Computed values

With r²SCAN ΔSCF on r²SCAN+rVV10 geometries, we obtain for a Br atom (in Br3Sn; bonded to Sn) of the adsorbed product of the step O-H* + SnBr4 → O-SnBr3* + HBr on hydroxylated wurtzite ZnO(0001) (5.6 bridging OH/nm²) (adsorbed at an areal density of 0.92/nm²) (remark: not checked against measurements; the slab has an unscreened polarization field; the product may have lower forms) a Br 3d5/2 BE shift, initial-state part (reference: Br bonded to Sn in gas-phase SnBr4) of -2.31 eV.